Computed values

At the PBE+U level, KAg2MnO3 (Pnma) shows a formation energy of -1.04 eV per atom. At the MACE-MPA-0 (machine-learned potential) level, YAuAg (I4mm) shows a formation energy of -0.62 eV per atom. At the PET-OMat-S (machine-learned potential) level, MnPd4CuGa2 (P4/mmm) shows a formation energy of -0.47 eV per atom. At the rVV10 level, ZrICl (P1) (ordered variant in P1) shows a formation energy of -1.49 eV per atom.